Boltzmann equation in r2SCAN run on CuAs2 (P21/c), temperature: 300 finished: direction-averaged lattice contribution to the thermal conductivity at 300 K from Boltzmann transport theory at the r2SCAN level = 2.25 W m⁻¹ K⁻¹, smallest principal value of the lattice thermal conductivity tensor at 300 K from the Boltzmann transport equation with r²SCAN = 1.90 W m⁻¹ K⁻¹, lattice thermal conductivity anisotropy ratio κ_max/κ_min at 300 K (BTE, r2SCAN) = 1.37, mean ratio of phonon line width to phonon frequency at 300 K (DFT-BTE, r2SCAN) = 4.22 %, relative coherence contribution to the lattice thermal conductivity at 300 K (BTE, r2SCAN) = 8.00 %
Boltzmann equation in r2SCAN+rVV10 run on PtHf5Zr6S24 (P-31m, no. 162), temperature: 300 finished: direction-averaged lattice contribution to the thermal conductivity at 300 K from Boltzmann transport theory at the r2SCAN level = 3.53 W m⁻¹ K⁻¹, κ_lat along the lowest-conductivity axis (T = 300 K, r2SCAN+rVV10) = 1.88 W m⁻¹ K⁻¹, lattice thermal conductivity anisotropy ratio κ_max/κ_min at 300 K (BTE, r2SCAN) = 2.31, r2SCAN+vdW average phonon linewidth-to-frequency ratio at 300 K = 3.6 %
Boltzmann equation in r2SCAN run on Mg2Mn3O8 (R-3m, no. 166), temperature: 300 (remark: without scattering by spins) finished: direction-averaged lattice contribution to the thermal conductivity at 300 K from Boltzmann transport theory at the r2SCAN level = 22.50 W m⁻¹ K⁻¹, lattice thermal conductivity along the least conductive direction at 300 K (r2SCAN) = 15.9 W m⁻¹ K⁻¹, lattice thermal conductivity anisotropy ratio κ_max/κ_min at 300 K (BTE, r2SCAN) = 1.62
Boltzmann equation in r2SCAN run on PaMnCSb (P4/nmm, no. 129), temperature: 300 (remark: without scattering by spins) finished: direction-averaged lattice contribution to the thermal conductivity at 300 K from Boltzmann transport theory at the r2SCAN level = 7.40 W m⁻¹ K⁻¹, lattice thermal conductivity along the least conductive direction at 300 K (r2SCAN) = 2.08 W m⁻¹ K⁻¹, κph anisotropy (most conductive over least conductive direction) at T = 300 K in r2SCAN = 4.8
Boltzmann equation in r2SCAN+rVV10 run on chalcopyrite AgGaTe2, temperature: 300 finished: direction-averaged lattice contribution to the thermal conductivity at 300 K from Boltzmann transport theory at the r2SCAN level = 1.54 W m⁻¹ K⁻¹, smallest principal value of the lattice thermal conductivity tensor at 300 K from the Boltzmann transport equation with r²SCAN = 1.51 W m⁻¹ K⁻¹, lattice thermal conductivity anisotropy ratio κ_max/κ_min at 300 K (BTE, r2SCAN) = 1.03, mean ratio of phonon line width to phonon frequency at 300 K (DFT-BTE, r2SCAN) = 3.32 %, relative coherence contribution to the lattice thermal conductivity at 300 K (BTE, r2SCAN) = 5.86 %; vs measured: thermal conductivity = 1 W/(m K) (chalcopyrite, 300 K)
Boltzmann equation in r2SCAN run on GeSiO4 (Cmmm), temperature: 300 finished: direction-averaged lattice contribution to the thermal conductivity at 300 K from Boltzmann transport theory at the r2SCAN level = 52.59 W m⁻¹ K⁻¹, lattice thermal conductivity along the least conductive direction at 300 K (r2SCAN) = 40.9 W m⁻¹ K⁻¹, lattice thermal conductivity anisotropy ratio κ_max/κ_min at 300 K (BTE, r2SCAN) = 1.68, mean ratio of phonon line width to phonon frequency at 300 K (DFT-BTE, r2SCAN) = 0.70 %, relative coherence contribution to the lattice thermal conductivity at 300 K (BTE, r2SCAN) = 0.70 %
Boltzmann equation in r2SCAN run on SrZnGaSi5As2 (P-3m1), temperature: 300 finished: direction-averaged lattice contribution to the thermal conductivity at 300 K from Boltzmann transport theory at the r2SCAN level = 12.02 W m⁻¹ K⁻¹, lattice thermal conductivity along the least conductive direction at 300 K (r2SCAN) = 2.63 W m⁻¹ K⁻¹, κph anisotropy (most conductive over least conductive direction) at T = 300 K in r2SCAN = 6.3, mean fractional phonon linewidth ⟨Γ/ω⟩ at T = 300 K from r²SCAN = 0.8 %, relative coherence contribution to the lattice thermal conductivity at 300 K (BTE, r2SCAN) = 2.70 %
Boltzmann equation in r2SCAN run on Ag2PtO3 (Cm, no. 8), temperature: 300 finished: direction-averaged lattice contribution to the thermal conductivity at 300 K from Boltzmann transport theory at the r2SCAN level = 2.90 W m⁻¹ K⁻¹, smallest principal value of the lattice thermal conductivity tensor at 300 K from the Boltzmann transport equation with r²SCAN = 2.41 W m⁻¹ K⁻¹, lattice thermal conductivity anisotropy ratio κ_max/κ_min at 300 K (BTE, r2SCAN) = 1.45, mean ratio of phonon line width to phonon frequency at 300 K (DFT-BTE, r2SCAN) = 1.85 %, relative coherence contribution to the lattice thermal conductivity at 300 K (BTE, r2SCAN) = 6.24 %